| crystal | space group | system | functional | remark | average electron effective mass [m_0] | lab value |
|---|---|---|---|---|---|---|
| Zr3Cl4F2 | - | sheet | DFT (PBEsol) | doubtful | 0.93 | - |
| InAlMgO₄ | R3m, No. 160 | strained +1.5% in shear between [112̄0] and [0001] | DFT-LDA | - | 0.32 | - |
| AlBN₂ | P3m1, No. 156 | pressure: 8 GPa | PBEsol+D3(BJ) | - | 0.47 | - |
| TiS₂ | Pca2₁, No. 29 | lattice parameters set to HfS₂ values | DFT (PBE) | - | 1.88 | TiS2 (C6 (CdI2 type), P-3m1): electron mass = 1.5 m_e (9e+20 carriers per cm³, 298 K, n-type, slightly Ti-rich) |
| zinc-blende GaN | F-43m | +3% biaxial strain in the (110) plane | r2SCAN meta-GGA | - | 0.15 | unstrained GaN (zincblende, F-43m): electron mass = 0.15 m_e |
| TiSiN2O | Cc | - | DFT (PBEsol) | doubtful | 4.54 | - |
| SnBiSbTe4 | - | sheet, -3% biaxial strain in its plane | DFT (PBE) | - | 0.11 | - |
| CSiO₄ | P2₁, No. 4 | - | LDA+U | - | 0.59 | - |